Calculated properties

- TaNb2Se6 in C2/m: r²SCAN+rVV10 magnetic moment 0.0 μB per atom
- Cs3Sc2CrSe6 in C2/m: r²SCAN+rVV10 magnetic moment 0.2 μB per atom
- MgVRh2 in P4/mmm: r2SCAN magnetic moment 0.0 μB per atom
- Cr3NiS6 in R-3, #148: r2SCAN magnetic moment 0.6 μB per atom